[ωB97X-D3(BJ)] gaseous SnH3(NEt2), name: (diethylamido)trihydridotin: largest H-Sn-N angle = 111 degrees